First-principles data

| Crystal | Symmetry | Theory | Remark | Result |
|---|---|---|---|---|
| triclinic Br$_2$N$_3$S$_2$V | P$\bar{1}$ | r2SCAN+rVV10 | - | elastic stiffness C44 8.0 GPa; elastic stiffness C55 14.9 GPa; elastic stiffness C66 6.1 GPa; elastic stiffness C14 2.5 GPa; elastic stiffness C15 -4.7 GPa; elastic stiffness C16 1.3 GPa |
| monoclinic BiIn$_2$PdS$_6$ | P2$_1$/m | r2SCAN+rVV10 | elastically unstable | elastic stiffness C46 5.2 GPa |